According to PBEsol on HSE06 geometries, interstitial H (charge +1; 4.0 Å into the amorphous Al2O3 from the interface; nearest its centre are H at 0.0 Å, O at 1.0 Å and O at 2.2 Å) in a stack of a-Al2O3/a-SiO2 stack (remark: atoms' shifts narrowly missed their lab check; one small model of the interface) has a defect-induced Al 2p core-level binding-energy shift without final-state effects, for an individual atom 2.7 Å from the defect centre of 0.55 eV, a defect-induced O 1s core-level binding-energy shift without final-state effects, for an individual atom 2.8 Å from the defect centre of 0.58 eV, a defect-induced Al 2p core-level binding-energy shift without final-state effects, for an individual atom 2.9 Å from the defect centre of 0.45 eV, a defect-induced O 1s core-level binding-energy shift without final-state effects, for an individual atom 3.0 Å from the defect centre of 0.56 eV, a defect-induced Al 2p core-level binding-energy shift without final-state effects, for an individual atom 3.0 Å from the defect centre of 0.54 eV and a defect-induced O 1s XPS binding energy shift in the initial-state approximation, averaged over the 2 atoms forming the lower-valued of 2 sets located 3.1 Å from the center of the defect of 0.60 eV.

At the harmonic transition-state theory on rev-vdW-DF2 level, the dissociation of adsorbed CoH(PF3) into adsorbed CoH and PF3 on the Si-terminated CoSi2(111) surface (remark: this method missed its lab check on barriers; the barrier may be too low, as DFT didn't follow the whole path) shows a base-10 logarithm of the forward reaction rate constant in s⁻¹ at 200 °C of -1.9, a base-10 logarithm of the forward reaction rate constant in s⁻¹ at 300 °C of 0.9, a base-10 logarithm of the forward reaction rate constant in s⁻¹ at 400 °C of 2.9 and a base-10 logarithm of the per-site reverse rate constant in s⁻¹ at 300 °C and unit coverages of 5.3.

According to r²SCAN+rVV10//rev-vdW-DF2, the reaction TaH3(Cp)* → TaH2(Cp)* + H* on N-terminated ε-TaN(10-11) (remark: this method puts whole depositions too far uphill) has a ΔE_r (each adsorbed species calculated separately) of -0.52 eV.

According to DD-PBE0 on HSE06 geometries, the silicon–lithium complex (SiGa–LiZn) in InGaZnO4 (IGZO) (space group P2/m, monoclinic) (Ga and Zn ordered in rows, charge +1, spin 1/2, about C1 symmetry, nucleus: Ga with 5 O at 1.87 to 2.08 Å, 1.92 Å from the atom with the most spin) has a ⁶⁹Ga nuclear quadrupole coupling eQV_zz/h of 13.8 MHz and a spin-up minus spin-down electron count in the atom's Voronoi cell of -0.011 electrons.

At the HSE06 on r²SCAN+rVV10 geometries level, Hf-site Si at the (011) head-to-tail 90° domain boundary in ferroelectric Pca21 HfO2 (twinning operation (a,c,b) with b and c exchanged, wall area per defect 74 Å², defect charge state 0, at (x, y, z) = (0, 0, 0) in the nonpolar parent cell, oxygen not exiting its cation tetrahedron during wall migration) (remark: not checked against measurements) shows a barrier to domain-wall motion in the defect-free reference, same wall area of 0.060 eV.

According to CCSD(T)//ωB97X-D3(BJ), the gas-phase reaction e + WCl5 → WCl4 + Cl⁺ + 2e (remark: not checked against measurements) has a thermodynamic threshold energy at 0 K of 15.63 eV.

At the transition-state theory on r²SCAN+rVV10 level, (cyclopentadienyl)tris(dimethylamido)hafnium adsorbed on a full inhibitor layer of acetic acid (bound by AcOH + OH* → C2H3O2* + H2O; 3.4 per nm²) on a-SiO2 (4.1 OH/nm²) (supercell area of 1.45 nm²) (remark: not checked against measurements; one patch of a glass that a learned potential made; the slab has a lower form; with estimated vibrations) shows an Arrhenius E_a for molecular desorption at 250 °C of 0.68 eV, a log10(ν_des / s⁻¹) for desorption of the intact molecule at 250 °C of 19.1, a log10[k_des,mol (s⁻¹)] at 150 °C of 11.0 and a log10[k_des,mol (s⁻¹)] at 250 °C of 12.6.

At the r²SCAN+rVV10//rev-vdW-DF2 level, adsorbed RuO3 on Ru(0001) with preadsorbed CO at 7.9 per nm² (A = 1.02 nm²) (remark: the same calculation in rev-vdW-DF2 missed its lab check on clean surfaces) shows an adsorbate binding energy (negative = attractive) of -4.52 eV and a change in adsorbate binding energy from the clean surface (positive = weakened, negative = strengthened) of 1.08 eV.

At the rev-vdW-DF2 level, the reaction Rh(C2H4)2(Cp)* → Rh(cyclo[CCHCHCHCH])(C2H4)2* + H* on Rh(111) precovered with 5.1 H per nm² (A = 1.57 nm²) (remark: this method missed its lab check on clean surfaces' barriers; any barrier to entering the layer is left out) shows a transition-state energy relative to the gas-phase reactant of -0.77 eV.

According to BEEF-vdW + harmonic transition-state theory on rescaled rev-vdW-DF2 geometries and vibrations, nitrogen outdiffusion at the molybdenum (110) surface (least strongly bound atom of the N adlayer (5.3 nm⁻², 3 per cell), from its lowest-energy site within 2.15 Å below the surface to its lowest-energy adsorption site, other adatoms remaining on the surface) (remark: not checked against measurements) has a decimal logarithm of the rate constant k in reciprocal seconds at 200 °C of 5.0, a decimal logarithm of the rate constant k in reciprocal seconds at 300 °C of 6.4 and a decimal logarithm of the rate constant k in reciprocal seconds at 400 °C of 7.4.

At the HSE06 level, a trivalent silicon center bonded to two Si and one Ge near the boundary between nitrided SiO2 and Si0.75Ge0.25(110) biaxially strained to match silicon (Si0.75Ge0.25 side of interface 1, d = 0.7 Å) (remark: one site in one model; this method failed its lab check on Si and SiC) shows an effective electron correlation energy, U_eff, of the defect in charge state 0 of 0.79 eV.

At the ωB97M-V/SMD//B3LYP-D4 level, OH⁻-mediated Ge–Si bond scission in the SiGe model cluster Ge(OH)3-SiH3 in water (3 extra explicit H2O, [etchant] = 1 M, associative pathway) (remark: this method missed its lab check) shows a ΔE_elec of the reactant complex vs. separated reactants of -72.3 kJ/mol, an electronic energy ΔE of the first TS (formation of the germanium-oxygen bond) with the isolated reactants as zero of -43.1 kJ/mol, a ΔE_el (separated reactants → INT1 adduct) of -72.9 kJ/mol, an electronic energy of TS2 (Ge-Si bond cleavage) relative to the separated reactants of 9.7 kJ/mol, a ΔE_elec of INT2 (bond broken, new group on the center) vs. separated reactants of 3.5 kJ/mol and an electronic energy change from the separated reactants to transition state 3 (hydrogen transfer) of 19.0 kJ/mol.

According to r2SCAN, an ordered alloy with Be on 1 of 16 Si sites in Si (space group Fd-3m) (neutral Si15Be cell of symmetry F-43m, in tension along [111], other stresses relaxed) has a transverse strain perpendicular to the loading direction and to [1-10] at 15% tensile strain of -2.6 %, a transverse strain perpendicular to the loading direction and to [1-10] at 17.5% tensile strain of -2.8 %, a transverse strain perpendicular to the loading direction and to [1-10] at 20% tensile strain of -2.9 %, a transverse strain perpendicular to the loading direction and to [1-10] at 22.5% tensile strain of -3.1 % and a transverse strain perpendicular to the loading direction and to [1-10] at 25% tensile strain of -3.2 %.

At the r²SCAN+rVV10 level, a free-standing (101) film of 5 cation layers cut from non-polar orthorhombic (Pbcn) Hf0.5Zr0.5O2 (indexed on a 4.9 × 5.7 × 5.2 Å cell, Hf and Zr in alternate planes, bare) (remark: not checked against measurements; it may have no barrier to the lower form; only metastable) shows an effective coordination number in cation layer 1, counted from the surface with the higher vacuum level of 5.1, an effective coordination number in cation layer 2, counted from the surface with the higher vacuum level of 5.4, an effective coordination number in cation layer 3, counted from the surface with the higher vacuum level of 5.7, an effective coordination number in cation layer 4, counted from the surface with the higher vacuum level of 5.6 and an effective coordination number in cation layer 5, counted from the surface with the higher vacuum level of 4.5.

At the optB88-vdW//rev-vdW-DF2 level, the reaction CHC(C)O* → CCO* + CH* on Ir(211) (remark: the same calculation in rev-vdW-DF2 missed its lab check) shows an E_TS − E_IS, with the adsorbed reactant as initial state of 0.90 eV.

At the r²SCAN+rVV10 level, hydroxylated monoclinic HfO2(-111), with 2.3 terminal OH and 2.3 bridging OH per nm², after adsorbing 6.1 HF per nm² (1.31 nm² cell) (remark: a rebuilt layer, which a real surface needn't reach) shows a pre-modification mean Bader charge of surface O that becomes bonded to 1 added H of -1.31 e, a mean net atomic charge (Bader) after modification, surface O with 1 added H neighbours of -1.24 e, an initial mean bond distance to back-bonded Hf neighbors, intact bonds, for surface O that takes up 1 added H of 2.123 Å and a mean bond distance from surface O carrying 1 added H to its back-bonded Hf neighbors, intact bonds, after modification of 2.253 Å.

According to rev-vdW-DF2, CH4 on unpassivated C54-TiSi2(001) (adsorbed without dissociation, 0.64/nm²) (remark: not checked against measurements; the thin slab distorts; the surface is metastable, as it has a lower form) has an electronic adsorption energy ΔE_ads, exothermic negative of -0.28 eV.

According to r²SCAN+rVV10 with HSE06 band edges, Ba on Ge's site in α-GeTe (space group R3m) (in the growth that favours it most, with chemical potentials relative to the elements of -4.39 eV for Ba and 0 eV for Ge) (remark: not checked against measurements) has a defect formation energy ΔH_D,q (q = 0, E_F = E_V) of 1.56 eV and a ΔH_f (E_F = E_VBM + E_g/2) of 1.56 eV.

According to ωB97M-V//PBE0-D3(BJ), the gas-phase reaction CoCp(CO)(PH3) → CoCp(CO) + PH3 (remark: this method missed its lab check; unsure, as CCSD(T) disagrees) has a bond dissociation enthalpy at 298 K of 73.5 kJ/mol, a ΔG (298 K, 1 bar) of 23 kJ/mol, a ΔG (500 K, 1 bar) of -11 kJ/mol and a ΔG (700 K, 1 bar) of -45 kJ/mol.

According to rev-vdW-DF2, SiF2CH3 adsorbed on Ni-terminated δ-Ni2Si(100) (axes b < a < c) (remark: this method missed its lab check) has an E_f (vs. CH4(g), SiH4(g), HF(g), H2(g)) of -3.35 eV.

At the PBE0-D3(BJ)//ωB97X-D3(BJ) level, gaseous P2 (name: diphosphorus) shows a vertical IE of 10.51 eV.

According to HSE06 on r²SCAN geometries, an In atom (bonded to 5 O at 2.07 to 2.27 Å) in amorphous In-Ga mixed oxide with a molar In-to-Ga ratio of 3:1 (pristine structure from quench run 2) (remark: such values missed their lab check, which had only other elements; a learned potential made the glass) has a ¹¹⁵In nuclear quadrupole coupling constant (C_Q) of -174 MHz.

At the r²SCAN+rVV10 level, polar orthorhombic (Pca21) ZrO2 with Ba on 3.12% of the cation sites and compensating vacancies on 1.56% of the O sites ((001) film at -1% biaxial strain, one quasi-random Zr31BaO63 cell) shows a density (ρ) of 6.108 g/cm^3 and an effective infrared-active mode frequency of 309 cm-1.

According to RPBE//rev-vdW-DF2, surface decomposition of CH3CH(CH3)CH3* to CH3CH(CH2)CH3* + H* on the Al termination of θ-CuAl2(001) (remark: the reactant is unbound in this method, so this means little) has an E_TS − E_IS, with the adsorbed reactant as initial state of 1.63 eV.

At the RPBE//PBE0-D3(BJ) level, the gas-phase reaction SiI2(CH3)2 → SiI(CH3)2 + I shows a reaction enthalpy at 298 K of 272.4 kJ/mol.

At the ωB97M-V//ωB97X-D3(BJ) level, the gas-phase dissociative ionization e⁻ + CH2Cl2 → CH2Cl + Cl⁺ + 2 e⁻ shows a thermodynamic threshold energy at 0 K of 16.35 eV.

At the ωB97M-V//ωB97X-D3(BJ) level, gaseous NbEtF3 (name: ethyltrifluoroniobium) (remark: not checked against measurements; a ground state's spin is unsure) shows an EA (adiabatic) of 1.04 eV.

According to r²SCAN on r²SCAN+rVV10 geometries, intact adsorbed acetic acid on a-Al2O3 (7.2 OH/nm²) (θ = 0.90 nm⁻²) (remark: one small patch, and a learned potential made the glass; the surface is metastable, as it has a lower form) has a ΔVL on adsorption with respect to the adsorbate-free substrate of -0.57 eV.

According to PBE0-D3(BJ)/SMD//B3LYP-D4 with no outer waters, the aqueous conversion of [La(NH3)(OH)(H2O)7]²⁺ (tricapped trigonal prismatic, singlet) to [La(NH3)(OH)(H2O)6]²⁺ (square antiprismatic, singlet) (balancing H2O in the liquid state) (remark: not checked against measurements) has a standard free energy change ΔG° at 25 °C of -10.9 kJ/mol.

According to r²SCAN+rVV10//rev-vdW-DF2, the reaction cyclo[CH2CH2CHCHCH]* → CpH* + H* on Si-terminated hexagonal MoSi2(10-11) (remark: the same calculation in rev-vdW-DF2 missed its lab check) has an E_TS − E_IS, with the adsorbed reactant as initial state of 1.13 eV.

According to r²SCAN+rVV10, HfF4 on p(2×1)-O/W(110), 0.5 ML O in threefold hollows (adsorbed without dissociation, 0.88/nm²) has a q_ads (Bader, net) of -0.07 e and a ΔΦ_ads of 0.64 eV.

According to r²SCAN+rVV10, an unsupported (001) nanosheet comprising 6 cationic layers of t-ZrO2 (P42/nmc) (hkl in the 3.6 × 3.6 × 5.2 Å cell setting, NH-for-O substitution at 2 per 26 Å² on each face) (remark: not checked against measurements) has an average Bader charge per cation in cation layer 1 from each surface, both sides averaged of 2.51 e, an average Bader charge per cation in cation layer 2 from each surface, both sides averaged of 2.66 e and an average Bader charge per cation in cation layer 3 from each surface, both sides averaged of 2.68 e.